Task: estimate the HSE06 hybrid DFT result for a neutral vacancy on the Sb sublattice (V(Sb)) in Sb1 Sc4 Te3 (Cmmm, #65) (supercell size: 32 atoms).
Answer: mean density of states in a window of roughly ±0.4 eV centred on EF 0.471 states/eV per atom

Task: estimate the HISS+SOC result for a neutral vacancy on the S sublattice (V(S)) (site 2 of 4) in Mo2 S8 W1 Zr1 (P-6m2, #187) (supercell size: 36 atoms).
Answer: mean density of states in a window of roughly ±0.4 eV centred on EF 0.100 states/eV per atom

Q: What does r2SCAN meta-GGA give for Al2 Eu1 Ga2 (I4/mmm, #139)?
A: The mean density of states in a window of roughly ±0.4 eV centred on EF is 0.576 states/eV per atom, the spin polarisation near the Fermi level is 54.89 % and the largest atomic spin magnetic moment is 6.506 μB.

Task: estimate the r2SCAN+SOC result for N substituting for C (site 2 of 4) in Ta2TiC3 (Pmmm) (4.17% N).
Answer: mean density of states in a window of roughly ±0.4 eV centred on EF 0.301 states/eV per atom